HSE06 ΔSCF on r2SCAN+rVV10 geometries predicts that a surface Ga atom (bonded to 4 O, and to N of the adsorbate; 2.6 Å below the adsorbate-free surface's top heavy atom) beside intact adsorbed N2H4 on amorphous InGaZnO$_4$ bearing 6.9 OH groups per square nanometer (θ = 0.86 nm⁻²) (remark: its lab check passed, but had no case like this; one small patch, and a learned potential made the glass; the surface is metastable, as it has a lower form) has an E$_B$(Ga 2p3/2) − E$_B$(substrate Ga 2p3/2) of 0.31 eV.
r2SCAN ΔSCF on r2SCAN+rVV10 geometries predicts that a surface Ga atom (bonded to 4 N; 2.6 Å below the surface's top heavy atom; one of 6 alike) of GaN(10-10), with one OH on each top Ga and one H on each top N (remark: its lab check passed, but had no case like this) has an E$_B$(Ga 2p3/2) − E$_B$(substrate Ga 2p3/2) of 0.23 eV, a Ga 2p3/2 BE shift from the substrate line (initial-state part only) of 0.05 eV and a final-state component of the Ga 2p3/2 CLS (referenced to the substrate line) of 0.18 eV.
PBEsol ΔSCF on r2SCAN+rVV10 geometries predicts that a surface Ga atom (bonded to 3 As, and to Cl and Hf of the adsorbate; 0.6 Å below the adsorbate-free surface's top heavy atom) beside intact adsorbed HfCl4 on bare GaAs(110) (coverage 0.74 per nm²) (remark: its lab check passed, but had no case like this) has an E$_B$(Ga 2p3/2) − E$_B$(substrate Ga 2p3/2) of 0.24 eV.
PBEsol ΔSCF on r2SCAN+rVV10 geometries predicts that a surface Ga atom (bonded to 3 O, and to S of the adsorbate; level with the adsorbate-free surface's top heavy atom; one of 2 alike) beside reacted EtSH (split into C2H5S (on Ga) and H (on O)) on pristine β-Ga$_2$O$_3$(010) (θ = 0.73 nm⁻²) (remark: its lab check passed, but had no case like this; the surface is metastable, as it has a lower form; other products may be lower) has an E$_B$(Ga 2p3/2) − E$_B$(substrate Ga 2p3/2) of -0.11 eV.
HSE06 ΔSCF on r2SCAN+rVV10 geometries gives a Ga atom (in C4H10Ga; bonded to 2 C, and to F of the surface) of reacted GaEt3 (split into C4H10FGa (with F from the slab, with no bond to the surface) and C2H5 (on Si)) on dimerized Si(100) (2×1) with a monolayer of F, one on each dimer atom (θ = 0.85 nm⁻²) (remark: not checked against measurements; other products may be lower) a core-level Ga 2p3/2 binding-energy shift (relative to Ga bonded to 3 C in gaseous GaEt3) of 0.88 eV.